Calculated properties

Within HSE, hexagonal HfNiAs (space group P6_3/mmc) is found to have a density of states within about 0.2 eV of the Fermi level of 0.448 states/eV per atom, a shear modulus (Hill average) of 80.28 GPa, a Young's modulus (Hill average) of 208.5 GPa, an elastic constant C11 of 313.9 GPa, an elastic constant C12 of 176.7 GPa and an elastic constant C13 of 100.8 GPa.
MgZn2S2Se (space group I-4m2) was studied in r²SCAN, where its volume equals 22 Å³ per atom.